Calculated properties

Task: estimate the SevenNet-0 (machine-learned potential) result for PdAuAgIn [P42/mmc] (remark: without LO-TO splitting).
Answer: ω_max(Γ) 137 cm-1